{"formula": "PbHg3S2Te2", "sg": "R3m", "xc": "vdW-DF2", "formation energy from the elements [eV per atom]": -0.05}
{"formula": "Rh₃Ga", "sg": "I4/mmm", "xc": "optPBE-vdW", "mean atomic volume [Å3/atom]": 14.2}
{"formula": "HgMgS₂", "sg": "R3̄m", "xc": "GGA-PBEsol", "minimum optical phonon frequency ω_min at the Γ point (imaginary modes negative) [cm⁻¹]": 82.90, "average high-frequency dielectric constant": 6.035, "zero-frequency electronic refractive index (directional average)": 2.457, "birefringence (ne − no)": 0.909}
{"formula": "In₂Ti₆N", "sg": "P4/mmm", "xc": "LDA", "mean atomic volume [Å3/atom]": 15.2}
{"formula": "Mg₂Sr₂SiGe", "sg": "Pmc2₁", "xc": "GGA-PBEsol", "incompressibility [GPa]": 45}
{"formula": "Cu₃AsS₂Se₂", "sg": "C2", "xc": "GGA-PBEsol", "formation energy from the elements [eV per atom]": -0.19}
{"formula": "PrSeF", "sg": "P4/nmm", "xc": "mBEEF", "largest single-site spin moment (m_max) [μB]": 1.955}
{"formula": "LiTl2AlCl6", "sg": "Fm-3m", "xc": "LDA", "mean atomic volume [Å3/atom]": 21.3}